Simulation summary

Q: What does DFT (r2SCAN) give for silver tantalate (F4̄3m)?
A: The magnetic moment per atom is 0.00 Bohr magnetons per atom.